Computed values

compound & symmetry & system & method & remark & result & experiment \\
\hline
orthorhombic YHf$_{2}$Zr & Pmm2 & V$_\text{Hf}^{0}$ (next to 6 Hf, 2 Y and 4 Zr), 32-atom cell, from the pure elements & DFT (PBE) & doubtful: it includes the strain energy of another functional's geometry & defect formation energy 2.73 eV & - \\
Bi2Sb2Se3Te3 & - & neutral Se-on-Sb antisite (3-fold site) in a sheet, 20-atom cell & DFT (LDA) & - & computed widest gap near the Fermi level 0.332 eV; computed gap between filled and empty levels 0.000 eV & - \\
hexagonal Mg$_{2}$Zn & P-62m & (10-10) slab, 4.6 Å film & DFT (PBE) & - & work function 3.72 eV & - \\
HfSSe & - & I$_\text{Se}$ in a sheet, 1 in 12 & DFT (PBE) & doubtful & work function 4.94 eV & - \\
Sn$_{2}$GeSb$_{6}$Te$_{12}$ & - & freestanding sheet & DFT (PBE) & - & electron affinity 4.29 eV & - \\
monoclinic NbWSe$_{4}$ & C2/m & freestanding sheet, 2 layers & PBE+D3(BJ) & - & density of states within about 0.2 eV of the Fermi level 0.544 states/eV per atom & - \\
rocksalt zirconium nitride & Fm-3m & (001) slab, 6.8 Å film & optB88-vdW & - & work function 2.27 eV & ZrN (Fm-3m): work function 3.9 eV \\
beta-tin Si & I41/amd & (001) surface, 10.6 Å film & SCC-DFTB (tight binding) & doubtful & surface energy 0.58 J/m2 & Si (Fd-3m): surface energy 1.23 J/m² ({111} implied) \\
trigonal Na$_{3}$ClI$_{2}$ & P-3m1 & (11-20) slab, 8.8 Å film & rVV10 & - & ionization energy 5.86 eV & - \\
trigonal MgHgZnTe$_{3}$ & P3m1 & - & DFT (PBEsol) & - & lowest optical phonon at the zone centre (negative if imaginary) 20.35 cm⁻¹ & - \\
trigonal GaAl$_{2}$N$_{3}$ & P3m1 & Ga$_\text{Al}^{0}$ (site 1 of 2), 24-atom cell, from the pure elements & DFT (PBEsol) & - & defect formation energy 1.75 eV & - \\
trigonal ordered Sn$_{0.25}$Si$_{0.75}$ & P3m1 & (11-20) slab, 8.1 Å film, hydrogen-capped & DFT (PBEsol) & - & computed smallest direct gap 1.843 eV & - \\